Simulation summary

Crystal & Space group & System & Theory & Remark & Surface energy [J/m2] \\
\hline
MoP$_{2}$(1 0 0) & C2/m & 7.4 Å film & LDA & doubtful: it includes the strain energy of another functional's geometry & 1.84 \\
Ga2AlAsSb2 & Imm2 & (010) surface, 8.5 Å film & WC & doubtful: it includes the strain energy of another functional's geometry & 0.61 \\
ordered PbTe$_{0.5}$S$_{0.5}$(11$\bar{2}$0) & R$\bar{3}$m & 8.9 Å film & LDA & doubtful: it includes the strain energy of another functional's geometry & 0.38 \\
Zr$_{2}$CS MAX phase(11$\bar{2}$0) & - & 8.5 Å film & SevenNet-l3i5 (machine-learned potential) & - & 1.70 \\
cubic InN(1 1 0) & - & 12.5 Å film & r2SCAN & - & 1.53 \\
NbRu$_{2}$Al(1 1 0) & P4/mmm & 4.4 Å film & PBE & - & 2.20 \\
Ti2ZnSi & Pmmm & (110) surface, 8.9 Å film & PET-MAD-S 1.6 (machine-learned potential) & - & 1.84 \\
PtNiSi$_{2}$(1 0 0) & Pmn2$_{1}$ & 7.0 Å film & PET-OMat-S (machine-learned potential) & - & 1.51 \\
LaTe$_{2}$(1 0 0) & Pma2 & 15.8 Å film & BLYP & doubtful: it includes the strain energy of another functional's geometry & 0.33 \\
Bi$_{2}$O$_{2}$Se(1 0 1) & I4/mmm & 7.5 Å film & PET-OMat-S (machine-learned potential) & - & 0.35 \\
anticotunnite Na$_{2}$S(0 1 0) & - & 6.5 Å film & PBEsol & doubtful: it includes the strain energy of another functional's geometry & 0.47 \\
FeCo$_{3}$(11$\bar{2}$0) & P$\bar{6}$m2 & 7.4 Å film & EAM (force field) & - & 2.15 \\